First-principles data

HSE run on Al2SbBi [I-42d], (110) surface, 17.7 Å film finished: mean nearest-neighbour (NN) spacing = 2.684 Å, extent of the slab's atomic coordinates along the surface normal = 16.12 Å, shortest interatomic distance d_min = 2.649 Å
r²SCAN run on CaMgAuAl [C2/m, #12], (100) facet, 10.3 Å film finished: mean nearest-neighbour (NN) spacing = 2.721 Å, extent of the slab's atomic coordinates along the surface normal = 8.892 Å, shortest interatomic distance d_min = 2.538 Å
r²SCAN run on TaV2W3 [P4/mmm], (101) surface, 11.8 Å film finished: mean nearest-neighbour (NN) spacing = 2.605 Å, extent of the slab's atomic coordinates along the surface normal = 10.41 Å, shortest interatomic distance d_min = 2.493 Å
r²SCAN run on SrCaAuAl [Amm2], (110) surface, 7.8 Å film finished: mean nearest-neighbour (NN) spacing = 2.886 Å, extent of the slab's atomic coordinates along the surface normal = 6.537 Å, shortest interatomic distance d_min = 2.521 Å
HSE run on Cu₂ZnBr₄ [I4̄2m, #121], (101) facet, 10.0 Å film finished: mean nearest-neighbour (NN) spacing = 2.405 Å, extent of the slab's atomic coordinates along the surface normal = 9.023 Å, shortest interatomic distance d_min = 2.364 Å
HSE run on GeO2 [C2/m], (100) surface, 13.7 Å film finished: mean nearest-neighbour (NN) spacing = 1.856 Å, extent of the slab's atomic coordinates along the surface normal = 13.10 Å, shortest interatomic distance d_min = 1.801 Å
r²SCAN run on Fe₃Pt₂Ni [C2/m, #12], (010) facet, 7.9 Å film finished: mean nearest-neighbour (NN) spacing = 2.482 Å, extent of the slab's atomic coordinates along the surface normal = 6.616 Å, shortest interatomic distance d_min = 2.411 Å
r²SCAN run on Mg₄Cu₅Zn [P4/mmm, #123], (110) facet, 4.4 Å film finished: mean nearest-neighbour (NN) spacing = 2.540 Å, extent of the slab's atomic coordinates along the surface normal = 3.181 Å, shortest interatomic distance d_min = 2.496 Å
GGA-PBEsol run on Zr₂FeIn, thin film exposing the (110) face, about 9 Å thick (on the ordered crystal's own axes), with Ga for the outermost In finished: mean nearest-neighbour (NN) spacing = 2.656 Å, vertical distance between the top and bottom atoms = 6.581 Å, substituent–host nearest-neighbor distance in the film = 3.004 Å
r²SCAN run on IrRhNi₂Al₄ [R3̄m, #166], (112̄0) facet, 8.3 Å film finished: mean nearest-neighbour (NN) spacing = 2.486 Å, extent of the slab's atomic coordinates along the surface normal = 6.432 Å, shortest interatomic distance d_min = 2.428 Å
GGA-PBEsol run on half-Heusler TmNiSb, (110) facet, 6.6 Å film finished: mean nearest-neighbour (NN) spacing = 2.610 Å, extent of the slab's atomic coordinates along the surface normal = 4.612 Å, shortest interatomic distance d_min = 2.560 Å
GGA-PBEsol run on CrCo₅ [Amm2, #38], (010) facet, 4.9 Å film finished: mean nearest-neighbour (NN) spacing = 2.306 Å, extent of the slab's atomic coordinates along the surface normal = 3.514 Å, shortest interatomic distance d_min = 2.134 Å
GGA-PBEsol run on Pb₅Sn₂Se₇ [C2/m, #12], (001) facet, 9.5 Å film finished: mean nearest-neighbour (NN) spacing = 2.817 Å, extent of the slab's atomic coordinates along the surface normal = 7.936 Å, shortest interatomic distance d_min = 2.746 Å
GGA-PBEsol run on FeRh₂Ge [I4/mmm, #139], (100) facet, 7.9 Å film finished: mean nearest-neighbour (NN) spacing = 2.553 Å, extent of the slab's atomic coordinates along the surface normal = 6.056 Å, shortest interatomic distance d_min = 2.509 Å
r²SCAN run on Co₂Hf₃Si₄ [C2/m, #12], (110) facet, 7.1 Å film finished: mean nearest-neighbour (NN) spacing = 2.347 Å, extent of the slab's atomic coordinates along the surface normal = 5.858 Å, shortest interatomic distance d_min = 2.161 Å
HSE run on CsYMnBr6 [P312], (11-20) surface, 7.0 Å film finished: mean nearest-neighbour (NN) spacing = 2.683 Å, extent of the slab's atomic coordinates along the surface normal = 8.611 Å, shortest interatomic distance d_min = 2.500 Å
GGA-PBEsol run on Ru₂Co [P3̄m1, #164], (0001) facet, 6.3 Å film finished: mean nearest-neighbour (NN) spacing = 2.492 Å, extent of the slab's atomic coordinates along the surface normal = 3.962 Å, shortest interatomic distance d_min = 2.492 Å
r²SCAN run on Sc₂AsSe [R3̄m, #166], (112̄0) facet, 5.7 Å film finished: mean nearest-neighbour (NN) spacing = 2.662 Å, extent of the slab's atomic coordinates along the surface normal = 4.114 Å, shortest interatomic distance d_min = 2.584 Å
r²SCAN run on CaCuZnAl [R3m, #160], (112̄0) facet, 8.5 Å film finished: mean nearest-neighbour (NN) spacing = 2.577 Å, extent of the slab's atomic coordinates along the surface normal = 6.521 Å, shortest interatomic distance d_min = 2.408 Å
r²SCAN run on Y₅Au₄Al [P4/mmm, #123], (110) facet, 5.0 Å film finished: mean nearest-neighbour (NN) spacing = 2.925 Å, extent of the slab's atomic coordinates along the surface normal = 2.711 Å, shortest interatomic distance d_min = 2.901 Å
r²SCAN run on Ti₃WRu₂ [P4/mmm, #123], (110) facet, 6.5 Å film finished: mean nearest-neighbour (NN) spacing = 2.613 Å, extent of the slab's atomic coordinates along the surface normal = 4.407 Å, shortest interatomic distance d_min = 2.531 Å
GGA-PBEsol run on Co2GaAl [Fm-3m], (110) surface, 10.0 Å film finished: mean nearest-neighbour (NN) spacing = 2.416 Å, extent of the slab's atomic coordinates along the surface normal = 8.333 Å, shortest interatomic distance d_min = 2.365 Å
HSE run on Mg₂Cd₃S₄Se [Imm2, #44], (100) facet, 8.2 Å film finished: mean nearest-neighbour (NN) spacing = 2.457 Å, extent of the slab's atomic coordinates along the surface normal = 7.285 Å, shortest interatomic distance d_min = 2.383 Å
GGA-PBEsol run on ScMnSi, thin film exposing the (100) face, about 8 Å thick (on the ordered crystal's own axes), with Fe for the outermost Mn finished: mean nearest-neighbour (NN) spacing = 2.442 Å, vertical distance between the top and bottom atoms = 5.579 Å, substituent–host nearest-neighbor distance in the film = 2.325 Å
r²SCAN run on GeSi₃C [R3̄m, #166], (112̄0) facet, 5.4 Å film finished: mean nearest-neighbour (NN) spacing = 2.066 Å, extent of the slab's atomic coordinates along the surface normal = 4.580 Å, shortest interatomic distance d_min = 1.350 Å
r²SCAN run on HfPdGa₂ [Pnma, #62], (100) facet, 16.3 Å film finished: mean nearest-neighbour (NN) spacing = 2.591 Å, extent of the slab's atomic coordinates along the surface normal = 15.44 Å, shortest interatomic distance d_min = 2.435 Å
r²SCAN run on Sr₂MgRhO₆ [I4/m, #87], (100) facet, 5.5 Å film (remark: not the ground state) finished: mean nearest-neighbour (NN) spacing = 1.998 Å, extent of the slab's atomic coordinates along the surface normal = 4.800 Å, shortest interatomic distance d_min = 1.849 Å
r²SCAN run on Mg₈Bi [I4/mmm, #139], (110) facet, 13.7 Å film finished: mean nearest-neighbour (NN) spacing = 3.163 Å, extent of the slab's atomic coordinates along the surface normal = 11.89 Å, shortest interatomic distance d_min = 3.136 Å
r²SCAN run on Zr2TiRuN4 [P21/m], (010) surface, 8.0 Å film finished: mean nearest-neighbour (NN) spacing = 2.057 Å, extent of the slab's atomic coordinates along the surface normal = 6.700 Å, shortest interatomic distance d_min = 1.892 Å
HSE run on Cd₄ZnS₅ [R3m, #160], (112̄0) facet, 6.1 Å film finished: mean nearest-neighbour (NN) spacing = 2.428 Å, extent of the slab's atomic coordinates along the surface normal = 4.418 Å, shortest interatomic distance d_min = 2.263 Å
HSE run on LiSrP [P6₃/mmc, #194], (112̄0) facet, 8.7 Å film finished: mean nearest-neighbour (NN) spacing = 2.629 Å, extent of the slab's atomic coordinates along the surface normal = 6.993 Å, shortest interatomic distance d_min = 2.335 Å
GGA-PBEsol run on Ga₄AlN₃P₂ [C2, #5], (100) facet, 7.7 Å film finished: mean nearest-neighbour (NN) spacing = 2.015 Å, extent of the slab's atomic coordinates along the surface normal = 7.767 Å, shortest interatomic distance d_min = 1.899 Å